Computed values

DFT-PBEsol run on trigonal CoPdNi [P-3m1, #164] finished: energy of formation = 0.10 eV/atom
rSCAN run on cubic lead hafnium oxide [Pm-3m, #221], starting from the Pm-3m structure (remark: doubtful: it includes the strain energy of another functional's geometry) finished: energy of formation = -2.86 eV/atom
DFT-PBE run on tetragonal ordered GeS0.5Se0.5 [P4/mmm, #123] finished: energy of formation = -0.19 eV/atom
rev-vdW-DF2 run on orthorhombic SrCdOTe [Cmcm, #63] finished: energy of formation = -1.38 eV/atom